Simulation summary

r2SCAN+U predicts that copper magnesium vanadium oxide (Cu3MgV4O14) (P1, no. 1) (remark: the magnetic order is undecided) has a maximum local magnetic moment of 0.73 μ_B, a volume magnetization μ0M of 0.04 T and a min(E_non-FM) − EFM of -5 meV per magnetic atom.

r2SCAN+rVV10 predicts that praseodymium uranium telluride (PrUTe6) (Amm2, no. 38) (remark: 4f moments left out) has a maximum local magnetic moment of 2.59 μ_B, a volume magnetization μ0M of 0.00 T, an absolute spin polarisation at the Fermi level of 0.00 % and a min(E_non-FM) − EFM of -8 meV per magnetic atom.

r2SCAN+rVV10 gives RhHg7Cu16Si8Te24S8 (Cm, no. 8) a maximum local magnetic moment of 0.50 μ_B, a volume magnetization μ0M of 0.00 T and a min(E_non-FM) − EFM of -6 meV per magnetic atom.

r2SCAN+rVV10 predicts that scandium indium telluride (Sc10In3Te3) (P-62m, no. 189) has a maximum local magnetic moment of 0.23 μ_B, a volume magnetization μ0M of 0.00 T, an absolute spin polarisation at the Fermi level of 0.00 % and a min(E_non-FM) − EFM of -5 meV per magnetic atom.